Computed values

At the ωB97X-D3(BJ) level, gaseous CH2Cl2⁺ (doublet, cation of: dichloromethane) shows a Hirshfeld charge of the carbon atom of 0.07 e, a net charge on each H atom from Hirshfeld population analysis of 0.12 e, a net charge on each Cl atom from Hirshfeld population analysis of 0.35 e, a C Hirshfeld spin population of 0.02, a spin population (Hirshfeld) of each hydrogen atom of 0.00 and a spin population (Hirshfeld) of each chlorine atom of 0.49.
At the ωB97X-D3(BJ) level, gaseous CClBrI⁺ (singlet, cation of: bromochloroiodomethyl radical) shows a Hirshfeld charge of the carbon atom of 0.05 e, a Hirshfeld charge of the chlorine atom of 0.25 e, a Hirshfeld charge of the bromine atom of 0.30 e and a Hirshfeld charge of the iodine atom of 0.40 e.
According to ωB97X-D3(BJ), gaseous CHBr3⁺ (doublet, rearranged, cation of: tribromomethane) has a Hirshfeld charge of the carbon atom of -0.01 e, a Hirshfeld charge of the hydrogen atom of 0.11 e, a lowest Br Hirshfeld atomic charge of 0.17 e, a highest Hirshfeld charge on any Br atom of 0.37 e, a C Hirshfeld spin population of 0.02 and a H Hirshfeld spin population of 0.00.
According to ωB97X-D3(BJ), gaseous CFBrI (name: bromofluoroiodomethyl radical) has a Hirshfeld charge of the carbon atom of -0.02 e, a Hirshfeld charge of the fluorine atom of -0.06 e, a Hirshfeld charge of the bromine atom of 0.02 e, a Hirshfeld charge of the iodine atom of 0.06 e, a C Hirshfeld spin population of 0.62 and a F Hirshfeld spin population of 0.11.
According to ωB97X-D3(BJ), gaseous CFCl⁺ (doublet, cation of: chlorofluoromethylene) has a Hirshfeld charge of the carbon atom of 0.39 e, a Hirshfeld charge of the fluorine atom of 0.16 e, a Hirshfeld charge of the chlorine atom of 0.45 e, a C Hirshfeld spin population of 0.68, a F Hirshfeld spin population of 0.13 and a Cl Hirshfeld spin population of 0.20.
At the ωB97X-D3(BJ) level, gaseous CFI2 (name: fluorodiiodomethyl radical) shows a Hirshfeld charge of the carbon atom of -0.05 e, a Hirshfeld charge of the fluorine atom of -0.06 e, a net charge on each I atom from Hirshfeld population analysis of 0.05 e, a C Hirshfeld spin population of 0.62, a F Hirshfeld spin population of 0.11 and a spin population (Hirshfeld) of each iodine atom of 0.14.
At the ωB97X-D3(BJ) level, gaseous CH2FCl (name: chlorofluoromethane) shows a Hirshfeld charge of the carbon atom of 0.04 e, a net charge on each H atom from Hirshfeld population analysis of 0.06 e, a Hirshfeld charge of the fluorine atom of -0.11 e and a Hirshfeld charge of the chlorine atom of -0.06 e.
At the ωB97X-D3(BJ) level, gaseous CBr3I⁺ (doublet, rearranged, cation of: tribromoiodomethane) (remark: the ion is at best metastable) shows a Hirshfeld charge of the carbon atom of -0.04 e, a lowest Br Hirshfeld atomic charge of 0.14 e, a highest Hirshfeld charge on any Br atom of 0.27 e, a Hirshfeld charge of the iodine atom of 0.50 e, a C Hirshfeld spin population of 0.02 and a least positive Hirshfeld spin population of any bromine atom of 0.00.
At the ωB97X-D3(BJ) level, gaseous CI2 (name: diiodomethylene) shows a Hirshfeld charge of the carbon atom of -0.14 e and a net charge on each I atom from Hirshfeld population analysis of 0.07 e.
At the ωB97X-D3(BJ) level, gaseous HCHO⁺ (doublet, cation of: formaldehyde) shows a Hirshfeld charge of the carbon atom of 0.37 e, a Hirshfeld charge of the oxygen atom of 0.20 e, a net charge on each H atom from Hirshfeld population analysis of 0.21 e, a C Hirshfeld spin population of 0.07, an O Hirshfeld spin population of 0.74 and a spin population (Hirshfeld) of each hydrogen atom of 0.09.
According to ωB97X-D3(BJ), gaseous CH2Cl⁻ (singlet, anion of: chloromethyl radical) has a Hirshfeld charge of the carbon atom of -0.53 e, a net charge on each H atom from Hirshfeld population analysis of -0.05 e and a Hirshfeld charge of the chlorine atom of -0.38 e.
At the ωB97X-D3(BJ) level, gaseous CHF3 (name: trifluoromethane) shows a Hirshfeld charge of the carbon atom of 0.20 e, a Hirshfeld charge of the hydrogen atom of 0.07 e and a net charge on each F atom from Hirshfeld population analysis of -0.09 e.